r2SCAN+U shifted to the HSE06 gap run on Na2CaUCl8 (P2/m) finished: refractive index at 589 nm (at 37° from a) = 1.66, refractive index at 589 nm (along b) = 1.70, refractive index at 589 nm (at 40° from c) = 1.71
r2SCAN shifted to the HSE06 gap run on In₃Al₁₃S₂₁ (Cm) finished: refractive index at 589 nm (at 3° from a) = 2.31, refractive index at 589 nm (along b) = 2.32, refractive index at 589 nm (nearly perpendicular to the ab plane) = 2.32
r2SCAN shifted to the HSE06 gap run on Cs₄RbReO₆ (C2/m) finished: refractive index at 589 nm (at 11° from a) = 2.04, refractive index at 589 nm (along b) = 2.05, refractive index at 589 nm (at 11° from c) = 2.07
r2SCAN+rVV10 shifted to the HSE06 gap run on C2H3F2NO (P21/c) finished: refractive index at 589 nm (along b) = 1.46, refractive index at 589 nm (nearly perpendicular to the ab plane) = 1.50, refractive index at 589 nm (at 3° from a) = 1.69
r2SCAN+rVV10 shifted to the HSE06 gap run on EuLu2Se4 (Pnma) finished: refractive index at 589 nm (along a) = 2.66, refractive index at 589 nm (along b) = 2.50, refractive index at 589 nm (along c) = 2.59
r2SCAN+rVV10 shifted to the HSE06 gap run on SrTl₂Po₂ (R3̄m) finished: refractive index at 589 nm (across c) = 4.33, refractive index at 589 nm (along c) = 3.94
r2SCAN+rVV10 shifted to the HSE06 gap run on AgGaCl₅ (C2/c) finished: refractive index at 589 nm (at 24° from c) = 1.56, refractive index at 589 nm (at 45° from a) = 2.12, refractive index at 589 nm (along b) = 2.26
r2SCAN+rVV10 shifted to the HSE06 gap run on C₁₄H₁₆F₂O₂ (P1̄) finished: refractive index at 589 nm (at 40° from c) = 1.56, refractive index at 589 nm (at 17° from a) = 1.71, refractive index at 589 nm (at 55° from c) = 1.79
r2SCAN+rVV10 shifted to the HSE06 gap run on CdCl₂·2H₂O (C2/m) finished: refractive index at 589 nm (along b) = 1.64, refractive index at 589 nm (at 40° from a) = 1.67, refractive index at 589 nm (at 47° from c) = 1.74
r2SCAN+rVV10 shifted to the HSE06 gap run on BaAu2SnSe3S (P1) finished: refractive index at 589 nm (at 52° from b) = 2.85, refractive index at 589 nm (at 38° from c) = 3.16, refractive index at 589 nm (nearly perpendicular to the bc plane) = 3.25
r2SCAN shifted to the HSE06 gap run on Ag₆W₃O₈(TeO₃)₄ (C2/c) finished: refractive index at 589 nm (perpendicular to the bc plane) = 2.20, refractive index at 589 nm (along b) = 2.24, refractive index at 589 nm (along c) = 2.27
r2SCAN+rVV10 shifted to the HSE06 gap run on C₇H₁₀NO₆P (P1̄) finished: refractive index at 589 nm (at 47° from b) = 1.52, refractive index at 589 nm (at 45° from b) = 1.80, refractive index at 589 nm (at 32° from c) = 1.86
r2SCAN shifted to the HSE06 gap run on Y₃AlO₆ (Cmc2₁) finished: refractive index at 589 nm (along a) = 1.90, refractive index at 589 nm (along b) = 1.89, refractive index at 589 nm (along c) = 1.90
r2SCAN+rVV10 shifted to the HSE06 gap run on CsYCoS₃ (Cmcm) finished: refractive index at 589 nm (along a) = 2.39, refractive index at 589 nm (along b) = 2.12, refractive index at 589 nm (along c) = 2.46
r2SCAN shifted to the HSE06 gap run on TmHfF7 (P21) finished: refractive index at 589 nm (along a) = 1.47, refractive index at 589 nm (along b) = 1.48, refractive index at 589 nm (perpendicular to the ab plane) = 1.49
r2SCAN shifted to the HSE06 gap run on RbCaCuH4 (P21/m) finished: refractive index at 589 nm (nearly perpendicular to the ab plane) = 1.94, refractive index at 589 nm (along b) = 2.00, refractive index at 589 nm (at 8° from a) = 2.01